Calculated properties

The point defect Sc_Sn in tetragonal rutile tin dioxide (charge +1, spin 1, about C2v symmetry, nucleus: Sn with 6 O at 2.04 to 2.07 Å, 4.73 Å from the atom with the most spin, mean of 2 alike) was studied in r2SCAN on HSE06 geometries (remark: the isotropic part lacks core polarization), where its Fermi contact term of the ¹¹⁹Sn hyperfine interaction equals 9.62 MHz and its ¹¹⁹Sn dipolar hyperfine coupling T (A∥ = a_iso + 2T) equals 0.12 MHz.

Mg on Al's site next to Si on Al's site in θ-Al2O3 [C2/m] (charge +1, spin 1/2, on the Al site with 4 O at a mean 1.77 Å and the Al site with 6 O at a mean 1.93 Å, about C1 symmetry, nucleus: Al with 6 O at 1.87 to 1.96 Å, 1.96 Å from the atom with the most spin) was studied in DD-PBE0 on HSE06 geometries (remark: HSE06, which gave the structure, may spread the hole too far), where its ²⁷Al quadrupolar coupling constant equals 4.93 MHz and its net spin within the atom's Voronoi cell equals -0.006 electrons.

Within HSE06, N_C–B_C in 3C-silicon carbide (3C polytype, charge +1, spin 1/2, about Cs symmetry, nucleus: C with 4 Si at 1.89 to 1.90 Å, 3.07 Å from the atom with the most spin, mean of 2 alike) is found to have an A_iso(¹³C) of 17.7 MHz, a b(¹³C) (where A∥ = a + 2b) of 9.05 MHz, a net spin within the atom's Voronoi cell of 0.084 electrons, a s-orbital spin population in the atom's PAW sphere of 0.004 electrons and a local p-channel spin population (PAW-sphere projection) of 0.049 electrons.

Within ωB97M-V/SMD//B3LYP-D4, the first transition state for Hf–O bond cleavage in Hf(OH)2F-OHf(OH)3 (HfO2 cluster model) by H3PO4 in water (3 further explicit waters, etchant at 1 mol/L, a path on which the metal first binds the new group; at this point: Hf-O forms) is found to have a Wiberg bond index (WBI) for the Hf-O bond to the departing group of 0.84 and a bond order (Wiberg) of the nascent Hf–O bond of 0.10.

bismuth-doped InSb (F-43m) with a dopant concentration of 2.3×10²⁰ atoms/cm³ (1.56% of the antimony replaced) (periodically arranged neutral impurities, cell dimensions from r2SCAN+rVV10 for the undoped crystal, no spin-orbit interaction) was studied in r2SCAN (remark: not checked against measurements), where its shift of the valence band maximum on doping, referenced to the host atomic cores equals 0.008 eV, its Bloch character retained by the valence band edge equals 100 %, its Bi share of the VB edge equals 1.4 %, its doping-induced conduction band edge shift (aligned at the host cores) equals -0.012 eV, its spectral weight retained by the conduction band edge equals 100 % and its Bi character at the bottom of the conduction band equals 0.7 %.

Within RPBE//r2SCAN+rVV10, the reaction O-Fe(iPr-amd)* + H2S → O-Fe(SH)* + HiPr-amd (co-reactant's ligand exchange; following O-H* + Fe(iPr-amd)2 → O-Fe(iPr-amd)* + HiPr-amd; the grafted Fe is bonded to one O and one OH of the surface; iPr-amd = N,N'-diisopropylacetamidinato) on α-cristobalite SiO2(101) surface with a single-silanol density of 4.9 nm⁻² (slab model with a 1.63 nm² lateral cell) (remark: r2SCAN+rVV10 missed its lab check on barriers) is found to have a transition-state energy relative to the adsorbed state of 0.23 eV, an E_TS relative to separated reactants of 0.04 eV, a reverse barrier height with respect to the products in their adsorbed state of 1.13 eV and an overall energy barrier including desorption (largest rise from any state to a later one) of 0.48 eV.

Within DD-PBE0 on HSE06 geometries, Hf on Zr's site next to N on O's site in monoclinic ZrO2 [P21/c] (charge 0, spin 1/2, on the O site with 3 Zr at a mean 2.09 Å, about C1 symmetry, nucleus: Zr with 6 O at 2.04 to 2.27 Å and 1 N at 2.20 Å, 2.2 Å from the atom with the most spin) (remark: this charge is never the stable one) is found to have a ⁹¹Zr quadrupole coupling constant C_Q of -28.5 MHz and a net spin within the atom's Voronoi cell of -0.007 electrons.

A freestanding (111) thin film (t = 1.12 nm) of RuAl (ruthenium aluminide) [Pm-3m, No. 221] (13-atomic-layer slab, Al termination on both surfaces, ordered O overlayer adsorbed on the upper one at a coverage of 6.5 atoms/nm²) was studied in RPBE on rescaled r2SCAN geometries (remark: this method missed its lab check on elements' work functions), where its WF (avg. of top and bottom faces) equals 4.99 eV.

interstitial H near the Si(001)/HfO2 interface (0.7 Å into the amorphous HfO2 from interface 1, the upper (001) face of Si against HfO2, bonded to 1 O at charge +1, bonded to 1 Hf + 1 Si at charge -1) was studied in HSE06 (remark: one site in one model; shallow levels aren't counted; its depth differs with its charge), where its q for all E_F within the Si band gap equals 1 e.

Within PBEsol, Mo GB diffusion in fcc Rh (along the Σ3(111)[1-10] STGB) (remark: the same calculation in r2SCAN missed its lab check) is found to have a sum of migration energy along [1-10] and any defect formation energy of 3.77 eV, a sum of migration energy along [11-2] and any defect formation energy of 3.77 eV, a minimum activation energy over directions, referenced to bulk diffusion of -0.46 eV and an activation enthalpy of s·δ·D_gb relative to volume diffusion, lowest-energy direction of -0.52 eV.

Within r2SCAN, an extra Co atom in amorphous Y2Si2O7 (charge 0, mean over cells) (remark: not checked against measurements; a learned potential made the glass) is found to have an effective migration barrier over 10 Å, measured from the lowest site of 1.76 eV.

Within r2SCAN+rVV10, polar orthorhombic (Pca21) HfO2 with Y on 12.5% of the cation sites and W on 6.25% of the cation sites (zero stress, one Hf26Y4W2O64 special quasirandom structure (SQS)) (remark: not checked against measurements) is found to have a calculated bandgap (counting any defect levels) of 2.7 eV.